At the r2SCAN molecular dynamics level, the Sb recoil in antimony(III) telluride (tetradymite structure, bonded to 6 Te, 140-atom cell at 0 K, at r2SCAN+rVV10's lattice, kicked about 3° off the line of one of its bonds, away from that neighbour, 3° from pointing at a bonded neighbour, 127° from the c axis, on a line that passes 0.2 Å from the Te atom 3.2 Å ahead, one trajectory after a recoil of 22.6 eV) shows a distance of the struck atom from its site (at 77.58 fs) of 1.41 Å, a distance of the struck atom from its site (at 113.13 fs) of 1.16 Å, a distance of the struck atom from its site (at 173.32 fs) of 0.67 Å, a distance of the struck atom from its site (at 257.43 fs) of 0.10 Å, a distance of the struck atom from its site (at 384.93 fs) of 0.34 Å and a distance of the struck atom from its site (at 579.93 fs) of 0.50 Å.